Computed values

compound, symmetry, system, theory, remark, result
tantalum tungsten oxide (TaWO4), "Cmmm, No. 65", -, DFT-PBEsol, -, electronic DOS in a window of about ±0.2 eV centered on the Fermi energy 0.439 states/eV per atom
Heusler Cu2InLu, "Fm-3m, No. 225", -, DFT-PBE, -, electronic DOS in a window of about ±0.2 eV centered on the Fermi energy 0.355 states/eV per atom; mean carrier speed at the Fermi energy 7.221 10⁵ m/s
titanium molybdenum carbide (TiMoC), "P3m1, No. 156", "(11-20) surface plane, 4.5 Å film", DFT-PBEsol, -, electronic DOS in a window of about ±0.2 eV centered on the Fermi energy 0.828 states/eV per atom
NbS2Se2W, "Cm, No. 8", -, DFT (LDA), -, electronic DOS in a window of about ±0.2 eV centered on the Fermi energy 0.502 states/eV per atom
CuSe, P4/nmm, "sheet, 1 layer", PBEsol+D3(BJ)+SOC, -, electronic DOS in a window of about ±0.2 eV centered on the Fermi energy 0.638 states/eV per atom
hcp Y, "P6_3/mmc, No. 194", "(11-20) surface plane, 7.2 Å film", DFT-PBEsol, -, electronic DOS in a window of about ±0.2 eV centered on the Fermi energy 1.863 states/eV per atom
Mn2PSbSe6, "R3, No. 146", "2D slab, 2 layers", DFT-PBEsol, -, electronic DOS in a window of about ±0.2 eV centered on the Fermi energy 0.350 states/eV per atom; DOS spin polarization near EF 99.48 %; highest spin magnetic moment among all atomic sites 4.066 Bohr magnetons
vanadium silicide (VSi), "Amm2, No. 38", "(010) surface plane, 7.5 Å film", DFT-PBE, -, electronic DOS in a window of about ±0.2 eV centered on the Fermi energy 0.704 states/eV per atom
HfZrN2, C2/m, "(010) surface, 4.8 Å film", DFT-r2SCAN, -, electronic DOS in a window of about ±0.2 eV centered on the Fermi energy 0.643 states/eV per atom
CaF2-type NiSi2, -, "(110) surface plane, 7.6 Å film", DFT-PBEsol, -, electronic DOS in a window of about ±0.2 eV centered on the Fermi energy 0.266 states/eV per atom
copper thallium selenide (Cu2TlSe2), "I4/mmm, No. 139", "(100) surface plane, 7.6 Å film", DFT-r2SCAN, -, electronic DOS in a window of about ±0.2 eV centered on the Fermi energy 0.495 states/eV per atom
fluorite-type CoSi2, "Fm-3m, No. 225", "(111) surface plane, 9.2 Å film", DFT-r2SCAN, -, electronic DOS in a window of about ±0.2 eV centered on the Fermi energy 0.637 states/eV per atom
hexagonal close-packed Ni, -, "(0001) surface plane, 8.0 Å film", DFT-r2SCAN, "doubtful: the cells may be in different spin or electronic states, so their differences needn't come from the stated change", electronic DOS in a window of about ±0.2 eV centered on the Fermi energy 0.928 states/eV per atom; DOS spin polarization near EF -68.45 %; highest spin magnetic moment among all atomic sites 0.753 Bohr magnetons
molybdenum phosphide (MoP), "P-6m2, No. 187", "(11-20) surface plane, 11.3 Å film", DFT-PBEsol, -, electronic DOS in a window of about ±0.2 eV centered on the Fermi energy 0.697 states/eV per atom
niobium tantalum carbide (NbTaC2), "P4/mmm, No. 123", -, DFT (LDA), -, electronic DOS in a window of about ±0.2 eV centered on the Fermi energy 0.346 states/eV per atom; mean carrier speed at the Fermi energy 8.459 10⁵ m/s
calcium nickel silicide (CaNi2Si), "P6_3/mmc, No. 194", "(10-10) surface plane, 3.4 Å film", DFT-PBEsol, "doubtful: the k-mesh, or the interpolation on it, may be too coarse", electronic DOS in a window of about ±0.2 eV centered on the Fermi energy 0.758 states/eV per atom
ZrTiSi4, Pmmn, "(010) surface, 5.4 Å film", DFT (LDA), -, electronic DOS in a window of about ±0.2 eV centered on the Fermi energy 0.499 states/eV per atom
zirconium tantalum carbide (Zr2TaC3), "P-3m1, No. 164", "(10-10) surface plane, 11.2 Å film", DFT (LDA), -, electronic DOS in a window of about ±0.2 eV centered on the Fermi energy 0.409 states/eV per atom
tantalum molybdenum nitride (TaMoN), "P4/nmm, No. 129", -, DFT-r2SCAN, -, electronic DOS in a window of about ±0.2 eV centered on the Fermi energy 0.243 states/eV per atom
Al3Zn, Pm-3m, "(111) surface, 7.0 Å film", DFT (LDA), doubtful, electronic DOS in a window of about ±0.2 eV centered on the Fermi energy 0.444 states/eV per atom
SrZn2N2, P2/m, "(110) surface, 5.1 Å film", vdW-DF, -, electronic DOS in a window of about ±0.2 eV centered on the Fermi energy 0.063 states/eV per atom
TaWSi4, C2/m, "(100) surface, 12.0 Å film", DFT-PBE, -, electronic DOS in a window of about ±0.2 eV centered on the Fermi energy 0.490 states/eV per atom
PdNi intermetallic, "R-3m, No. 166", "(11-20) surface plane, 8.1 Å film", DFT-PBEsol, -, electronic DOS in a window of about ±0.2 eV centered on the Fermi energy 1.769 states/eV per atom; DOS spin polarization near EF -72.71 %; highest spin magnetic moment among all atomic sites 0.917 Bohr magnetons
CoAg intermetallic, "R-3m, No. 166", -, DFT-PBEsol, -, electronic DOS in a window of about ±0.2 eV centered on the Fermi energy 1.118 states/eV per atom; mean carrier speed at the Fermi energy 3.198 10⁵ m/s; DOS spin polarization near EF -74.48 %; highest spin magnetic moment among all atomic sites 1.756 Bohr magnetons
iridium nickel germanide (IrNiGe2), "P2_1/m, No. 11", -, PW91, -, electronic DOS in a window of about ±0.2 eV centered on the Fermi energy 0.314 states/eV per atom
palladium nickel germanide (PdNiGe2), "Pmn2_1, No. 31", "(100) surface plane, 7.0 Å film", DFT-PBE, -, electronic DOS in a window of about ±0.2 eV centered on the Fermi energy 0.463 states/eV per atom
hexagonal close-packed Re, -, "(11-20) surface plane, 12.4 Å film", DFT-PBE, -, electronic DOS in a window of about ±0.2 eV centered on the Fermi energy 0.843 states/eV per atom
TiNbRu2 intermetallic, -, "slab cut parallel to the (110) plane, about 9 Å thick, with Pt for the outermost Ru", DFT-PBEsol, doubtful, electronic DOS in a window of about ±0.2 eV centered on the Fermi energy 0.843 states/eV per atom
tungsten molybdenum silicide (W2MoSi6), "Fmmm, No. 69", "(100) surface plane, 4.5 Å film", DFT-r2SCAN, -, electronic DOS in a window of about ±0.2 eV centered on the Fermi energy 0.496 states/eV per atom
TaGe2, P6222, "(0001) surface, 6.7 Å film", r2SCAN+rVV10, -, electronic DOS in a window of about ±0.2 eV centered on the Fermi energy 0.890 states/eV per atom
As2I2MoW, "Pm, No. 6", "2D slab, 2 layers", PBE+D3(BJ), -, electronic DOS in a window of about ±0.2 eV centered on the Fermi energy 0.414 states/eV per atom
C14 Mg2Y, -, "(10-10) surface plane, 15.6 Å film", DFT-PBEsol, -, electronic DOS in a window of about ±0.2 eV centered on the Fermi energy 1.115 states/eV per atom